Calculated properties

Within revTPSS, Fe3CoNi (R3m, no. 160) is found to have a computed electronic band gap of 0.00 eV.

In the lab, KNiF3 (perovskite, Pm-3m) shows an ordered moment of 2.2 μB (for Ni). KNiF3 (I4/mcm, no. 140) was studied in DFT-PBEsol (remark: not the ground state; doubtful), where its hole effective mass (harmonic mean over directions) equals 1.070 m_0 and its max. atomic spin moment ms equals 1.674 μ_B.

Within DFT-PBEsol, LiTiV2O6 (Cm) is found to have a max. atomic spin moment ms of 1.137 μ_B.

Ga4TeSe3 (P3m1, no. 156) (-0.5% uniaxial strain parallel to [0001]) was studied in PBE+D3(BJ), where its lowest zone-center optical phonon frequency (negative if imaginary) equals 23.53 1/cm.